As2STe2 [C2/m]; DD-RSH-CAM with spin-orbit coupling; computed band gap: 0.77 eV
CaYBiSe4 [P2/m]; HSE; computed band gap: 1.73 eV